DFT results

r2SCAN meta-GGA run on Ag1 Au1 Co1 Sn2 (P3m1, trigonal), (11-20) surface, 8.7 Å film finished: mean distance to the closest neighbouring atom = 2.709 Å, slab thickness d between the centres of the outermost atoms = 7.752 Å, smallest interatomic separation = 2.630 Å
r2SCAN meta-GGA run on Ni3 Pt1 Si4 (P21/m, monoclinic), (010) surface, 8.5 Å film finished: mean distance to the closest neighbouring atom = 2.278 Å, slab thickness d between the centres of the outermost atoms = 6.838 Å, smallest interatomic separation = 2.199 Å
DFT (PBEsol) run on Fe1 Ru2 Ta1 (Fm-3m, cubic), (110) surface, 6.5 Å film finished: mean distance to the closest neighbouring atom = 2.577 Å, slab thickness d between the centres of the outermost atoms = 4.352 Å, smallest interatomic separation = 2.542 Å
DFT (PBEsol) run on Ru3Rh3Co2 (R-3m), (11-20) surface, 5.3 Å film finished: mean distance to the closest neighbouring atom = 2.450 Å, slab thickness d between the centres of the outermost atoms = 3.772 Å, smallest interatomic separation = 2.374 Å